Calculated properties

According to HSE06 ΔSCF on r2SCAN+rVV10 geometries, a C atom (bonded to 3 F and C; one of 2 alike) of intact adsorbed hexafluoroacetylacetone (enol) on pristine β-Si$_3$N$_4$(0001) (surface coverage 0.67 nm⁻²) (remark: its lab check passed, but had no case like this; the surface is metastable, as it has a lower form; at best metastable, as a reacted form is lower) has a C 1s BE (vs. E$_{vac}$ of the adsorbate-free surface, one-point calibration to experiment) of 297.83 eV. According to ωB97X-D3(BJ), gaseous IrCp(CO)(NCMe)⁻ (doublet, anion of: (acetonitrile)(carbonyl)(cyclopentadienyl)iridium) has a zero-point energy correction of 3.766 eV. At the ωB97M-V/C-PCM//B3LYP-D4 level, B–N bond breaking in the BN model cluster B(NH$_2$)$_2$–NHB(NH$_2$)$_2$ by OH⁻ in water (associative pathway, 3 additional explicit waters, etchant concentration 1 mol/L) (remark: this method missed its lab check) shows a ΔG(separated reactants → reactant complex) at 25 °C of 40.7 kJ/mol, an activation free energy from the separated reactants to the first transition state (B–O bond formation) at 25 °C of 111.4 kJ/mol, a ΔG of the first intermediate (adduct) vs. separated reactants at 25 °C of 60.8 kJ/mol, a Gibbs free energy change from the isolated reactants to the second transition state (hydrogen transfer) at 25 °C of 88.5 kJ/mol, a Gibbs free energy change from the separated reactants to the second intermediate, an adduct, at 25 °C of 80.5 kJ/mol and a ΔG‡ for B-N bond cleavage via TS3 measured from the separated reactants at 25 °C of 76.7 kJ/mol. According to ωB97M-V//ωB97X-D3(BJ), the gas-phase protolysis Ti(CH3)Cl3 + HN(CH3)2 → Ti(N(CH3)2)Cl3 + CH4 (remark: this method missed its lab check on transition metals' reaction enthalpies) has a reaction enthalpy ΔH$_r$ (298 K) of -123.7 kJ/mol, a Δ$_r$G(100 °C, 1 bar) of -113.6 kJ/mol, a Δ$_r$G(200 °C, 1 bar) of -110.3 kJ/mol, a Δ$_r$G(300 °C, 1 bar) of -106.7 kJ/mol and a Δ$_r$G(400 °C, 1 bar) of -103.1 kJ/mol. At the DFT-HSE06 level, H interstitial near the Ge(001) interface with GeO$_2$ (0.3 Å inside a-GeO$_2$ from interface 2, coordinated by 1 O (q = +1) or 1 Ge (q = -1)) (remark: one site in one model; one charge is only metastable; its rebonding leaves an atom further out short of a bond; this method missed its lab check) shows a thermodynamic charge-state transition energy (+1/0) from the top of the germanium valence band of 1.58 eV, an E$_C$ − E$_t$ (+1/0, Ge) of -0.91 eV, a (+1/0) charge transition level above the VBM of amorphous GeO$_2$ of 4.76 eV, a (+1/0) charge transition level below the CBM of amorphous GeO$_2$ of 0.43 eV, a thermodynamic charge-state transition energy (+1/-1) from the top of the germanium valence band of 0.97 eV and an E$_C$ − E$_t$ (+1/-1, Ge) of -0.31 eV. According to r2SCAN+rVV10//rev-vdW-DF2, the reaction Al(CH3)2Cl* → Al(CH3)2* + Cl* on Al/Ni-terminated NiAl(110) precovered with 7.5 Cl per nm² (0.94 nm² cell) (remark: the same calculation in rev-vdW-DF2 missed its lab check on clean surfaces' barriers; no saddle was found on the path) has an energy of the highest point on the proposed path relative to the gas-phase reactant of 0.55 eV and a change in energy of the proposed path's highest point on going from the clean to the covered surface, both measured from the gas of 1.70 eV. According to harmonic transition-state theory on rev-vdW-DF2, Al(C$_2$H$_5$)I$_2$* dissociating to Al(C$_2$H$_5$)I* + I* on Al/Cu-terminated θ-CuAl$_2$(101) (remark: this method missed its lab check on barriers) has a log10 k$_{fwd}$ (s⁻¹) at 200 °C of 12.3, a log10 k$_{fwd}$ (s⁻¹) at 300 °C of 12.3, a log10 k$_{fwd}$ (s⁻¹) at 400 °C of 12.3, a log10 of the reverse rate coefficient in s⁻¹ per surface site at 300 °C, for unit coverages of the reacting species of 11.7 and a common logarithm of the reaction probability per molecule striking the surface from the gas at 300 °C of 0.0. According to DD-PBE0 on HSE06 geometries, Si on Hf's site next to Si on Hf's site in HfO2 in Pca21 (charge -1, spin 1/2, about C1 symmetry, nucleus: O with 3 Hf at 2.05 to 2.19 Å, 2.74 Å from the atom with the most spin) (remark: this charge is never the stable one; the electron may be partly the host's own) has an isotropic ¹⁷O HFCC of -19.5 MHz, an axial component of the ¹⁷O hyperfine tensor, (A∥ − A$_{iso}$)/2 of -3.25 MHz, a C$_Q$(¹⁷O) of 1.86 MHz and an atomic spin population (Voronoi partitioning) of 0.033 electrons. According to PBEsol on HSE06 geometries, Na at the Al position (Na$_\text{Al}$) in alpha-Al$_2$O$_3$ (charge -1, spin 1/2, about C1 symmetry, nucleus: Al with 6 O at 1.78 to 2.03 Å, 1.96 Å from the atom with the most spin) has an atomic spin population (Voronoi partitioning) of -0.004 electrons. According to LC-ωPBE-D3(BJ)/SMD//B3LYP-D4 with no outer waters and a literature proton hydration energy, the solution-phase equilibrium [Ru(SO$_4$)$_2$(H$_2$O)$_4$]⁻ ⇄ [Ru(SO$_4$)$_2$(OH)(H$_2$O)$_3$]²⁻ + H⁺ (solvent: water) (ligand, in any protonation state: sulfate) (remark: the same calculation in ωB97M-V/SMD missed its lab check; the method's mean absolute error on like measurements is 4.1 log units) has a −log₁₀ K$_a$ (T = 25 °C) of 4.8. According to DFT-r2SCAN, a Zn atom (bonded to 4 O; 3.68 Å from the defect) (the lower in coupling of 2 such) at an O vacancy with one H 4.2 Å away (charge -1; as H on metal; the missing O was bonded to 1 Ga and 3 Zn; the metals nearest to the vacant site are Zn at 1.4 Å, Zn at 1.4 Å, Zn at 1.6 Å, Zn at 3.4 Å and Zn at 3.4 Å) in amorphous multicomponent oxide with In, Ga and Zn cations in a mole ratio of 1:3:6 (remark: such values missed their lab check; a learned potential made the glass; metals trap two of the electrons, and in HSE06 such forms are almost never as stable as charge +1) has a ⁶⁷Zn quadrupolar coupling constant C_Q of 19.5 MHz and a η$_Q$ of 0.34. At the binary-encounter-Bethe (BEB) theory on G0W0 levels//ωB97X-D3(BJ) level, gaseous HfCpF3 (name: (cyclopentadienyl)trifluorohafnium) (remark: not checked against measurements) shows a total electron ionization cross section at 10 eV of 0.00608 Å², a total electron ionization cross section at 12 eV of 0.519 Å², a total electron ionization cross section at 15 eV of 1.47 Å², a total electron ionization cross section at 20 eV of 4.97 Å², a total electron ionization cross section at 30 eV of 10.6 Å² and a total electron ionization cross section at 50 eV of 15.9 Å².